crystal & symmetry & system & theory & ΔE_COOH* (r2SCAN) [eV] & ΔE_HCOO* (r2SCAN) [eV] & E_ads(COOH) − E_ads(HCOO) (r2SCAN) [eV] \\
\hline
ThFe3Al2 & Cmmm & (110) slab & r²SCAN & -1.59 & -3.30 & 1.714 \\
Tb2Fe3Al & R-3m & (0001) slab & r²SCAN & -2.75 & -3.91 & 1.161 \\
La2Au5Sn3 & C2/c & (001) slab & r²SCAN & -1.44 & -2.91 & 1.475 \\